| Crystal | Space group | Theory | Phonon thermal conductivity in the direction of highest conductivity at 300 K from HSE06 Boltzmann transport calculations [W m-1 K-1] |
|---|---|---|---|
| CsCuO | Ibca | hybrid DFT (HSE06) | 0.51 |